{"compound": "cubic Cl6Cs2Mn", "space_group": "Fm-3m, No. 225", "method": "HSE06", "largest spin moment on one atom [μB]": 3.243}
{"compound": "MnCr2SnO6", "space_group": "R3", "method": "SOGGA", "largest spin moment on one atom [μB]": 4.332}
{"compound": "monoclinic La2NiO6Pt", "space_group": "C2/m, No. 12", "system": "Cr(Ni) defect, site fraction 1/4", "method": "SOGGA", "remark": "not the ground state; doubtful: differences from other cells or methods may come from unequal k-meshes, smearings or other settings", "largest spin moment on one atom [μB]": 2.593}
{"compound": "orthorhombic Se8TaV2W", "space_group": "Imm2, No. 44", "method": "HSE06+D3(BJ)", "largest spin moment on one atom [μB]": 1.298}
{"compound": "MnSn4Te5", "space_group": "I4", "method": "r2SCAN", "remark": "not the ground state", "largest spin moment on one atom [μB]": 4.584}
{"compound": "V2CdBr6", "space_group": "C2/m", "method": "rev-vdW-DF2", "largest spin moment on one atom [μB]": 2.617}
{"compound": "Hf2WTiO8", "space_group": "Immm", "method": "HSE06", "largest spin moment on one atom [μB]": 1.015}
{"compound": "orthorhombic strontium zirconium oxide", "space_group": "Pnma, No. 62", "system": "Bi(Sr) defect, site fraction 1/8", "method": "PBEsol", "remark": "doubtful: the result may have an error that comes from the set-up or the analysis", "largest spin moment on one atom [μB]": 0.178}